crystal & symmetry & theory & remark & result \\
\hline
Ba₈Bi₄H₂O & I4/mmm, no. 139 & r²SCAN+rVV10 & - & elastic constant (C11) 66.8 GPa; elastic constant (C12) 20.0 GPa; elastic constant (C13) 16.5 GPa; elastic constant (C33) 69.5 GPa; elastic constant (C44) 16.8 GPa; elastic constant (C66) 26.6 GPa \\
BaSrPdIn & R3m & r²SCAN+rVV10 & elastically unstable & elastic constant (C11) 35.9 GPa; elastic constant (C12) 37.5 GPa; elastic constant (C13) 8.9 GPa; elastic constant (C33) 15.7 GPa; elastic constant (C44) 4.8 GPa; elastic constant (C14) 2.3 GPa \\
MgMnO(PO₄) & Cc, no. 9 & r²SCAN+U & - & elastic constant (C46) -6.5 GPa \\
SrMg₂SnSi & I4mm, no. 107 & r²SCAN & - & elastic constant (C11) 98.2 GPa; elastic constant (C12) 14.9 GPa; elastic constant (C13) 28.0 GPa; elastic constant (C33) 95.9 GPa; elastic constant (C44) 29.4 GPa; elastic constant (C66) 24.8 GPa \\
Ti₂WAu & P4/mmm, no. 123 & r²SCAN & - & elastic constant (C11) 265 GPa; elastic constant (C12) 155 GPa; elastic constant (C13) 130 GPa; elastic constant (C33) 240 GPa; elastic constant (C44) 53.1 GPa; elastic constant (C66) 49.4 GPa \\
Sc₄Rh₃Cu & P4/mmm, no. 123 & r²SCAN & - & elastic constant (C11) 229 GPa; elastic constant (C12) 82.4 GPa; elastic constant (C13) 90.8 GPa; elastic constant (C33) 204 GPa; elastic constant (C44) 55.3 GPa; elastic constant (C66) 51.3 GPa \\
NbCuZnGa & Pmmm, no. 47 & r²SCAN & - & elastic constant (C11) 240 GPa; elastic constant (C12) 122 GPa; elastic constant (C13) 103 GPa; elastic constant (C22) 239 GPa; elastic constant (C23) 104 GPa; elastic constant (C33) 218 GPa \\
NbV₃O₈ & Cm, no. 8 & r²SCAN+U & - & elastic constant (C11) 252 GPa; elastic constant (C12) 112 GPa; elastic constant (C13) 127 GPa; elastic constant (C22) 304 GPa; elastic constant (C23) 101 GPa; elastic constant (C33) 263 GPa \\
BaCaAu₄ & P6/mmm, no. 191 & r²SCAN & - & elastic constant (C11) 110 GPa; elastic constant (C12) 83.7 GPa; elastic constant (C13) 35.4 GPa; elastic constant (C33) 66.6 GPa; elastic constant (C44) 19.1 GPa \\
C₉H₁₀O₄ & P1̄, no. 2 & r²SCAN+rVV10 & - & elastic constant (C45) -2.3 GPa; elastic constant (C46) 2.9 GPa; elastic constant (C56) 1.0 GPa \\
Ca₂ScTaN₄ & P2/m, no. 10 & r²SCAN & - & elastic constant (C44) 130 GPa; elastic constant (C55) 121 GPa; elastic constant (C66) 144 GPa; elastic constant (C15) -2.0 GPa; elastic constant (C25) 7.6 GPa; elastic constant (C35) -4.2 GPa \\
C6H6CdCl2N4 & P21/c & r²SCAN+rVV10 & - & elastic constant (C11) 27.4 GPa; elastic constant (C12) 11.7 GPa; elastic constant (C13) 12.6 GPa; elastic constant (C22) 54.1 GPa; elastic constant (C23) 13.4 GPa; elastic constant (C33) 25.6 GPa \\
Cs₂Hg₃Se₄ & Ibam, no. 72 & r²SCAN+rVV10 & - & elastic constant (C44) 14.0 GPa; elastic constant (C55) 8.6 GPa; elastic constant (C66) 15.5 GPa \\
SrRhSn4 & Cmcm & r²SCAN & - & elastic constant (C44) 13.5 GPa; elastic constant (C55) 39.3 GPa; elastic constant (C66) 18.4 GPa \\
MgPd2Al5 & Immm & r²SCAN & - & elastic constant (C44) 36.1 GPa; elastic constant (C55) 41.4 GPa; elastic constant (C66) 60.8 GPa \\
PbCo(SeO₃)₂ & Pna2₁, no. 33 & r²SCAN+U & - & elastic constant (C44) 37.7 GPa; elastic constant (C55) 33.1 GPa; elastic constant (C66) 29.0 GPa \\
Ba₄LaIn₅ & P4/mmm, no. 123 & r²SCAN & - & elastic constant (C11) 37.1 GPa; elastic constant (C12) 23.5 GPa; elastic constant (C13) 21.6 GPa; elastic constant (C33) 41.4 GPa; elastic constant (C44) 23.7 GPa; elastic constant (C66) 26.7 GPa \\
Zr₅Sn₃Se & P6₃/mcm, no. 193 & r²SCAN & - & elastic constant (C11) 230 GPa; elastic constant (C12) 79.7 GPa; elastic constant (C13) 57.9 GPa; elastic constant (C33) 203 GPa; elastic constant (C44) 68.0 GPa \\
BaSrAg₂Bi₂ & P3̄m1, no. 164 & r²SCAN+rVV10 & - & elastic constant (C11) 102 GPa; elastic constant (C12) 37.4 GPa; elastic constant (C13) 21.1 GPa; elastic constant (C33) 47.9 GPa; elastic constant (C44) 25.0 GPa; elastic constant (C14) 4.9 GPa \\
Ca2Pt2Si & Fdd2 & r²SCAN & - & elastic constant (C11) 148 GPa; elastic constant (C12) 70.1 GPa; elastic constant (C13) 59.3 GPa; elastic constant (C22) 150 GPa; elastic constant (C23) 51.8 GPa; elastic constant (C33) 114 GPa \\
C₂₂H₁₈CoN₂O₁₀ & P1̄, no. 2 & r²SCAN+rVV10 & - & elastic constant (C44) 46.0 GPa; elastic constant (C55) 8.6 GPa; elastic constant (C66) 8.1 GPa; elastic constant (C14) -0.1 GPa; elastic constant (C15) 0.6 GPa; elastic constant (C16) 1.1 GPa \\
BaRuN₃ & Cmcm, no. 63 & r²SCAN & - & elastic constant (C44) 35.2 GPa; elastic constant (C55) 22.0 GPa; elastic constant (C66) 27.7 GPa \\
NiAuZn & P2₁/m, no. 11 & r²SCAN & - & elastic constant (C11) 182 GPa; elastic constant (C12) 130 GPa; elastic constant (C13) 124 GPa; elastic constant (C22) 214 GPa; elastic constant (C23) 139 GPa; elastic constant (C33) 180 GPa \\
BiNiO₃ & R3̄, no. 148 & r²SCAN+U & - & elastic constant (C11) 219 GPa; elastic constant (C12) 130 GPa; elastic constant (C13) 104 GPa; elastic constant (C33) 166 GPa; elastic constant (C44) 59.3 GPa; elastic constant (C14) 1.0 GPa \\